Computed values

compound & space group & system & functional & remark & overall reaction energy per atom removed [eV] \\
\hline
HfF4(100) with a single HfF4 unit added & - & reaction Hf* + 4 F* + pyridine(g) → HfF4(py)(g) (py = pyridine) at the added Hf atom (originally bonded to 6 F), surface area of 1.52 nm² per cell & HSE06-D3(BJ)//r2SCAN+rVV10 & not checked against measurements & 0.57 \\
α-AlF3(01-12) carrying one AlF3 adspecies & - & reaction Al* + 3 F* + 3 SiCl4(g) → AlCl3(g) + 3 SiFCl3(g) at the added Al atom (originally bonded to 5 F), surface area of 1.92 nm² per cell & RPBE//r2SCAN+rVV10 & r2SCAN+rVV10 missed its lab check on which materials etch & 1.05 \\
(100) facet of HfF4 & - & reaction Hf* + 4 F* + 3 SiCl4(g) → Hf vacancy + HfFCl3(g) + 3 SiFCl3(g) at a top Hf atom (originally bonded to 6 F), surface area of 1.52 nm² per cell & HSE06-D3(BJ)//r2SCAN+rVV10 & r2SCAN+rVV10 missed its lab check on which materials etch & 2.30 \\
LaF3 bulk phase & P-3c1 & etch reaction LaF3(s) + PMe3(g) → LaF3(PMe3)(g) & RPBE//r2SCAN+rVV10 & only r2SCAN+rVV10 has a lab check's verdict & 1.76 \\
α-Al2O3(0001) slab with a fluorinated surface holding 10.2 F per nm² & - & reaction Al* + 3 F* + 2 CO(g) → Al vacancy + AlF3(CO)2(g) at a top Al atom (originally bonded to 3 F and 3 O), with surface reconstruction, 1.37 nm² surface cell & r2SCAN+rVV10 & not checked against measurements; the starting site has a lower form; the surface has many rebuilt forms, and lower ones may exist & 3.56 \\
β-ZrF4(100) + 1 ZrF4 unit & - & reaction Zr* + 4 F* + NH3(g) → ZrF4(NH3)(g) at the added Zr atom (originally bonded to 6 F), surface area of 1.54 nm² per cell & ωB97M-V//r2SCAN+rVV10 & not checked against measurements & 1.00 \\
ZnCl2 bulk phase & Pna21 & etch reaction ZnCl2(s) + PMe3(g) → ZnCl2(PMe3)(g) & r2SCAN+rVV10 & - & 0.44 \\
fluorine-terminated bixbyite-type In2O3(111) with a F surface density of 3.4 nm⁻² & - & reaction In* + 3 F* + 2 HI(g) → In vacancy + InFI2(g) + 2 HF(g) at a top In atom (originally bonded to 3 O and 3 F), surface area of 1.78 nm² per cell & RPBE//r2SCAN+rVV10 & r2SCAN+rVV10 missed its lab check on which materials etch & 2.01 \\
Cl-terminated (-111) surface of monoclinic HfO2 with 9.2 Cl atoms per nm² & - & reaction Hf* + 4 Cl* + Hacac(g) → Hf vacancy + HfCl3(acac)(g) + HCl(g) at a top Hf atom (originally bonded to 4 O and 3 Cl), surface area of 1.31 nm² per cell & ωB97M-V//r2SCAN+rVV10 & r2SCAN+rVV10 missed its lab check on which materials etch; includes the strain of a crowded layer; may include a rearrangement of the surface & 1.23 \\
amorphous GaF3 (a-GaF3) & - & reaction Ga* + 3 F* + 2 SiCl4(g) → Ga vacancy + GaFCl2(g) + 2 SiFCl3(g) at a top Ga atom (originally bonded to 5 F), surface area of 1.39 nm² per cell & ωB97M-V//r2SCAN+rVV10 & r2SCAN+rVV10 missed its lab check on which materials etch; one site of one small amorphous model & 1.12 \\